Simulation summary

NpSn$_3$ (P4/mmm), substitutional Ca impurity at the Np site (CaNp), 1 of 8 replaced
functional: PBEsol
substitution energy: -1.14 eV

F$_6$SnSr (P312), neutral vacant F site (VF), 24-atom supercell, elemental reference states
functional: PBEsol
defect formation energy: 4.75 eV

matlockite-type BiBrO, 2D sheet, 2-layer slab
functional: GW (G0W0 from r2SCAN)
calculated minimum direct band gap: 4.420 eV
observed: bulk BiBrO (P4/nmm): smallest direct gap = 3.0 eV (293 K, optical absorption)

Ti2RhPdGa2 (P-6m2)
functional: r²SCAN
a-axis length: 4.408 angstrom
lattice parameter c: 5.264 angstrom

AgAuHf (P4/mmm), (110) surface plane, slab thickness = 7.5 Å
functional: PBEsol
electron work function: 4.46 eV

La3AuAl3Si2 (P-62m), (10-10) surface, 18.7 Å film
functional: HSE06
electronic density of states near the Fermi level (within about 0.2 eV): 0.376 states/eV per atom

Fe$_4$MgRh$_5$ (P4/mmm)
functional: HSE03
electronic density of states near the Fermi level (within about 0.2 eV): 0.257 states/eV per atom
spin polarisation in the vicinity of the Fermi level: -39.14 %
largest atomic spin magnetic moment: 3.681 μ_B

HgS$_3$Sn$_2$ (I4/mmm), (001) surface plane, slab thickness = 17.7 Å
functional: PBEsol
surface energy γ: 0.31 J/m2

Ca$_2$MgO$_3$ (P-3m1), substitutional Cu impurity at the Mg site (CuMg), 1 of 4 replaced
functional: PBEsol
total magnetization of the cell: 1 μ_B
largest atomic spin magnetic moment: 0.569 μ_B

RuRh (P-3m1), (10-10) surface, 9.3 Å film
functional: HISS
remark: doubtful: it includes the strain energy of another functional's geometry
surface energy γ: 2.84 J/m2

AlNaP$_2$Se$_6$, 2D sheet
functional: HSE06
conduction band minimum below the vacuum level: 3.66 eV

CdLa$_3$Mg$_2$ (Amm2)
functional: SCAN
electronic density of states near the Fermi level (within about 0.4 eV): 0.937 states/eV per atom

MoSe$_2$Te$_6$W$_3$ (P3m1), neutral interstitial W (W$_\text{i}$), calculated in a cell of 36 atoms
functional: r2SCAN+rVV10
max. displacement of host atoms: 1.867 angstrom

Br$_6$Ga$_2$Ra (R3)
functional: HSE06+D3(BJ)
electron effective mass: 1.18 m_0

CrRaS$_2$ (P4/nmm), (100) surface plane, slab thickness = 9.2 Å
functional: HSE06
remark: doubtful
calculated band gap: 0.97 eV

W3Mo3Ru7 (R3m), neutral Mo vacancy (next to 2 Mo and 6 Ru), 52-atom cell, from the pure elements
functional: optPBE-vdW
remark: doubtful: it includes the strain energy of another functional's geometry
defect formation energy: 2.57 eV

F$_4$MoO$_4$W (C2/m)
functional: rev-vdW-DF2
remark: doubtful
directional harmonic mean hole mass ⟨1/m$_h$*⟩⁻¹: 1.780 m_0

As$_3$In$_8$N$_5$ (P3m1), neutral vacant N site (VN) (site 1 of 5), calculated in a cell of 48 atoms
functional: r2SCAN+SOC
electronic density of states near the Fermi level (within about 0.4 eV): 0.138 states/eV per atom

CrMgPd$_6$ (P4/mmm), neutral interstitial H atom (H$_\text{i}$), 32-atom supercell, elemental reference states
functional: HSE06
remark: doubtful: it includes the strain energy of another functional's geometry
defect formation energy: -0.49 eV

Ba$_2$NiO$_4$ (I4/mmm)
functional: WC
remark: doubtful: it includes the strain energy of another functional's geometry
ΔE$_f$: -2.08 eV per atom

wolframite InNbO$_4$
functional: LDA
calculated largest gap near E$_F$: 3.164 eV
calculated HOMO-LUMO gap: 3.164 eV

Al$_2$GaLaPd (Imm2)
functional: LDA
remark: doubtful: it includes the strain energy of another functional's geometry
ΔE$_f$: -0.71 eV per atom

Pd$_6$Sb$_3$Y$_2$ (P-62m), (10-10) surface plane, slab thickness = 6.6 Å
functional: r²SCAN
mean nearest-neighbor separation: 2.654 angstrom
vertical distance between the film's topmost and bottommost nuclei: 5.516 angstrom
minimum atomic pair distance r$_{min}$: 2.590 angstrom

Al$_5$As$_4$In$_2$Sb$_3$ (Cm)
functional: r²SCAN
a-axis length: 7.355 angstrom
b lattice parameter: 4.247 angstrom
lattice parameter c: 24.46 angstrom

Co$_3$FeSn$_4$ (Im-3m)
functional: WC
magnetization M: 0.37 μ_B/atom

CaLa$_4$Te$_5$ (I4/mmm), (100) surface plane, slab thickness = 9.0 Å
functional: HSE06
electronic density of states near the Fermi level (within about 0.2 eV): 0.520 states/eV per atom

AlScTiZr (P4/nmm)
functional: MACE-MPA-0 (machine-learned potential)
single-crystal elastic constant C44: 61.87 GPa
Poisson's ratio ν$_H$ in the Hill approximation: 0.286
v$_L$ (polycrystal): 5.988 km s⁻¹
transverse sound velocity v$_t$ of the polycrystalline aggregate: 3.280 km s⁻¹
Debye temperature from elastic constants: 403.8 K

ordered In$_{0.4}$Al$_{0.6}$Sb (I-4m2)
functional: HISS
calculated band gap: 1.73 eV

CaSSe$_3$Sr (Aem2)
functional: r²SCAN
mean nearest-neighbour distance of S: 2.269 angstrom

SrPt3P (Pm), neutral Sr-on-Pt antisite (12-fold site), 30-atom cell, from the pure elements
functional: MACE-MPA-0 (machine-learned potential)
defect formation energy: 1.02 eV

In$_3$Sc$_2$Te$_6$Y (C2/m), substitutional I impurity at the Te site (ITe) (site 1 of 2), 1 of 18 replaced
functional: LDA
remark: doubtful: it includes the strain energy of another functional's geometry
substitution energy: -0.12 eV

Ca$_6$S$_5$ (C2/m), (010) surface plane, slab thickness = 17.9 Å
functional: WC
conduction band minimum below the vacuum level: 2.65 eV